crystal; symmetry; system; theory; remark; result
α-alumina; -; O–Y complex (O(i)–Y(Al)), charge +1, spin 1/2, about C1 symmetry, nucleus: O with 3 Al at 1.85 to 1.98 Å and 1 Y at 2.31 Å, 3.34 Å from the atom with the most spin; r2SCAN on HSE06 geometries; -; "electric quadrupole interaction constant eQV_zz/h of O-17 2.29 MHz; integrated spin magnetization in the atom's Voronoi volume 0.062 electrons"
F migration along the coincidence-lattice interface of Rh(111) with Si-terminated 3C-SiC(111); -; 4:3 lattice match, 30° rotation, strains of 0.7% and 0.7% in SiC; r2SCAN; "this method missed its lab check; an idealized interface"; "Ea along [-101], with any defect formation energy included 2.34 eV; Ea along [1-21], with any defect formation energy included 2.34 eV; change in diffusion activation energy from bulk to boundary (direction of lowest activation energy) -0.12 eV; difference between grain-boundary and bulk activation energies plus segregation energy (lowest-barrier direction) -2.41 eV"
ZrO2, tetragonal, S.G. P42/nmc, cation sites 6.25% Mg and 12.5% Ta; -; fully relaxed, single Zr26Ta4Mg2O64 SQS; r2SCAN+rVV10; -; cell volume normalized per cation site 33.29 Å3
clean, distorted cubic TaN(100) surface; -; "C atom (bonded to H, 2 C and Zr; one of 5 alike) of intact adsorbed ZrCp(NMe2)3, surface coverage 0.65 nm⁻²"; r2SCAN on r2SCAN+rVV10 geometries; "the thin slab distorts; the surface is metastable, as it has a lower form; the hole is probably overscreened in this small cell; a charge-transfer final state, so the main line may lie higher"; "q_Bader(C) with the core hole (hole charge included) -1.31 e; Bader electrons gained by the adsorbate upon core-hole creation (overestimates the charge transfer) 0.92"
layer of (100)-oriented o-Hf0.5Zr0.5O2 with an amorphous SiO2 underlayer; -; "O atom (bonded to 1 Si at 1.61 Å and 1 Zr at 2.04 Å with an angle of 104°; 4.4 Å from the defect's centre; 0.3 Å into the amorphous SiO2 from the interface) at an O vacancy with 2 Al in place of Zr and Hf beside it (charge -2; 0.8 Å into the orthorhombic Hf0.5Zr0.5O2 from the interface) in a stack"; HSE06; "one small model of the interface; the alloy is an ordered stand-in; includes a wider rearrangement of the stack; atoms move off their sites"; oxygen partial atomic charge (IAO scheme, ground state) -0.85 e
wurtzite aluminum nitride; -; vacancy–Zn complex (VN–ZnAl), total spin moment of 0 μB in the 0 charge state and 1 μB in the -1 charge state; HISS; this method missed its lab check; "(0/-) level relative to the valence band maximum 5.47 eV; (0/-) level's depth below the conduction band minimum 1.14 eV"
gaseous V(NMe2)2; -; name: bis(dimethylamido)vanadium; G0W0@ωB97X-D3(BJ)//ωB97X-D3(BJ); not checked against measurements; "EB of occupied level 7 (numbered from the HOMO, degenerate levels grouped) 8.3 eV; EB of occupied level 8 (numbered from the HOMO, degenerate levels grouped) 10.6 eV; EB of occupied level 9 (numbered from the HOMO, degenerate levels grouped) 11.0 eV; EB of occupied level 10 (numbered from the HOMO, degenerate levels grouped) 11.1 eV; EB of occupied level 11 (numbered from the HOMO, degenerate levels grouped) 13.0 eV; EB of occupied level 12 (numbered from the HOMO, degenerate levels grouped) 13.7 eV"
rutile titanium dioxide; P42/mnm; Rh-on-Ti substitution (RhTi), m = 2 μB (q = +1) and 1 μB (q = 0), metastable geometry for q = +1 and 0; r2SCAN; "depends on the cell's size; this method missed its lab check"; "(+/0) level relative to the valence band maximum 0.43 eV; (+/0) level's depth below the conduction band minimum 1.78 eV"
Ir(CH3C(O)CHC(CH2)O)(acac) dissociation to Ir(acac) + CH3C(O)CHC(CH2)O (all species adsorbed on Ir(100)); -; acac: acetylacetonate; harmonic transition-state theory on r2SCAN+rVV10//rev-vdW-DF2; "the same calculation in rev-vdW-DF2 missed its lab check on barriers; the barrier may be far too high, as the path may not begin at the reactant's lowest pose"; "log10 k_fwd (s⁻¹) at 200 °C 0.0; log10 k_fwd (s⁻¹) at 300 °C 2.6; log10 k_fwd (s⁻¹) at 400 °C 4.4; log10 of the reverse reaction rate per site in s⁻¹ at unit coverages and 300 °C 0.9"
a free-standing (001) film of 6 cation layers cut from polar orthorhombic (Pca21) HfO2; -; polar axis c, with 1 HF taken up on each face per 26 Å² cell, faces named by its polarization as cut; r2SCAN+rVV10; "not checked against measurements; the film left that phase as it relaxed, and what it became depends on the search; rough, as the bare film leaves this phase"; reaction energy per HF taken up by the bare film (negative if exothermic) -2.611 eV
O vacancy with 2 N in place of 2 O beside it near the interface of monoclinic HfO2(001) on amorphous SiO2; -; located in the monoclinic-phase HfO2, 0.2 Å off interface #1; HSE06; "one site in one model; a metastable level; involves a charge at which two N have bonded as N2 or its anion; the defect moves or rebonds away from this site; includes a wider rearrangement of the stack; this method missed its lab check"; "CTL (+3/+2) relative to the m-HfO2 VBM 2.04 eV; CTL (+2/+1) relative to the m-HfO2 VBM 2.95 eV"
the reaction SiH2I2* → SiH2I* + I* on Si-terminated TaSi2(10-12) precovered with 7.9 CH3 per nm²; -; 1.53 nm² cell; RPBE//rev-vdW-DF2; "the surface itself rearranges; an adsorbed state may be short-lived; the layer rearranges into a higher form than its reference, and a lower one may exist; the layer has a lower arrangement that the search missed; a lower path, on which other bonds change too, may exist; the barrier may be too low, as DFT didn't follow the whole path"; activation barrier for the back reaction starting from separately adsorbed products 1.90 eV